{"formula": "YMgRhIr", "sg": "F-43m", "xc": "r²SCAN", "formation energy from the elements [eV/atom]": -0.6}
{"formula": "Tl2AgBrCl3", "sg": "Amm2, orthorhombic", "xc": "r2SCAN+rVV10", "formation energy from the elements [eV/atom]": -0.9}
{"formula": "Y3Mg2Au3Cd", "sg": "Amm2, orthorhombic", "xc": "r²SCAN", "formation energy from the elements [eV/atom]": -0.7}
{"formula": "Pr2Te4O11", "sg": "C2/c, monoclinic", "xc": "r²SCAN", "formation energy from the elements [eV/atom]": -1.9}
{"formula": "Ca3Ag2In7", "sg": "R-3m, rhombohedral", "xc": "r²SCAN", "formation energy from the elements [eV/atom]": -0.4}
{"formula": "Ba2Mg3Ga", "sg": "R-3m, rhombohedral", "xc": "r²SCAN", "formation energy from the elements [eV/atom]": -0.2}
{"formula": "La7GeN5", "sg": "Cmcm, orthorhombic", "xc": "r²SCAN", "formation energy from the elements [eV/atom]": -1.4}
{"formula": "ZrTiAu2Ge4", "sg": "P4mm", "xc": "r²SCAN", "formation energy from the elements [eV/atom]": -0.3}
{"formula": "Au3Sn2", "sg": "Fdd2, orthorhombic", "xc": "r²SCAN", "formation energy from the elements [eV/atom]": 0.0}
{"formula": "Hf2AgZn", "sg": "P4mm, tetragonal", "xc": "r²SCAN", "formation energy from the elements [eV/atom]": -0.1}
{"formula": "LaIr2Sn2", "sg": "P21/m", "xc": "r²SCAN", "formation energy from the elements [eV/atom]": -0.7}
{"formula": "Ra2EuNbO6", "sg": "Fm-3m, cubic", "xc": "r²SCAN", "formation energy from the elements [eV/atom]": -3.1}